Calculated properties

Compound, Case, Method, Remark, ¹⁷O quadrupolar coupling constant C_Q [MHz]
amorphous InGaZnO4 (a-InGaZnO4), "O atom (bonded to 3 In; to 3 In and 1 Ga without the defect; 3.51 Å from the defect) at interstitial H (charge -1; as a hydroxyl; nearest metals Zn at 2.4 Å, Ga at 2.4 Å, Zn at 2.5 Å, In at 2.7 Å and In at 2.8 Å)", HSE06 on r2SCAN geometries, "such values missed their lab check; a learned potential made the glass; metals trap two of the electrons, and in HSE06 such forms are almost never as stable as charge +1", 3.20